Calculated properties

r2SCAN+D3(BJ) run on monoclinic Sn2PtSe6 [C2/m, no. 12] finished: atomic volume = 24.6 A^3/atom
r2SCAN+SOC run on ScAg8 [I4/mmm] finished: atomic volume = 17.7 A^3/atom
PBEsol run on tetragonal AgCuTeO [P4/nmm, no. 129] finished: atomic volume = 18.5 A^3/atom
PET-OMAD-S (machine-learned potential) run on V2WMo2 [R-3m] finished: atomic volume = 14.4 A^3/atom
r2SCAN+D3(BJ) run on monoclinic Ag2HgGeS3Te [Cm, no. 8] finished: atomic volume = 24.4 A^3/atom
PET-OMAD-S (machine-learned potential) run on tetragonal Ti8Nb [I4/mmm, no. 139] (remark: doubtful: it relaxed to a cell whose proportions differ from the given one's by over 8%) finished: atomic volume = 16.7 A^3/atom
HSE06 run on hexagonal Ti3Cu2In3 [P-62m, no. 189] finished: atomic volume = 17.3 A^3/atom
PET-MAD-S 1.6+D3(BJ) (machine-learned potential) run on monoclinic AlGaS2F2 [Pm, no. 6] finished: atomic volume = 18.9 A^3/atom